Calculated properties

## Zr3GeO8 (I-42m), Mo substituting for Ge, 1 in 4
TASK results
net spin magnetic moment per cell: 2.005 Bohr magnetons
maximum atom-resolved spin moment: 1.735 Bohr magnetons